Q: What does r2SCAN give for Sc2InN (Cmcm, no. 63)?
A: The states at the Fermi level is 0.34 per eV per atom.